First-principles data

At the scalar-relativistic r2SCAN level, the isolated neutral Na–Mo diatomic system (lowest-energy state found, separate α and β spatial orbitals) shows a total spin squared ⟨S²⟩ at an interatomic distance of 1.8 Å of 8.96, a total spin squared ⟨S²⟩ at an interatomic distance of 2 Å of 8.99, a total spin squared ⟨S²⟩ at an interatomic distance of 2.2 Å of 9.01, a total spin squared ⟨S²⟩ at an interatomic distance of 2.4 Å of 9.04 and a total spin squared ⟨S²⟩ at an interatomic distance of 2.6 Å of 9.07.

According to scalar-relativistic r2SCAN, the isolated neutral Na–Sr diatomic system (lowest-energy state found, separate α and β spatial orbitals) has a total spin squared ⟨S²⟩ at an interatomic distance of 1.8 Å of 0.90, a total spin squared ⟨S²⟩ at an interatomic distance of 2 Å of 0.92, a total spin squared ⟨S²⟩ at an interatomic distance of 2.2 Å of 0.93, a total spin squared ⟨S²⟩ at an interatomic distance of 2.4 Å of 0.94, a total spin squared ⟨S²⟩ at an interatomic distance of 2.6 Å of 0.78 and a total spin squared ⟨S²⟩ at an interatomic distance of 2.8 Å of 0.78.